We ran HSE06@PBE on 3C-SiC (F-43m) and found that its calculated band-gap energy is 2.26 eV. Measurements on it find a band gap of 2.3 eV (β (cubic, 3C)).
When Sn3SiGe4 (P3m1) (-2.4% biaxial strain in the (11-20) plane) is calculated with PBE0 (remark: doubtful: the step to a band edge, which was taken from another method's bands, may not hold here), the calculated band-gap energy is 0.89 eV.
We ran HSE06@PBE on an isolated sheet of ordered InSe0.5S0.5 (+1% in-plane biaxial strain) and found that its calculated band-gap energy is 2.09 eV.
When hexagonal Ni6ZrSi6 (P6/mmm) is calculated with BLYP, the calculated band-gap energy is 0.00 eV.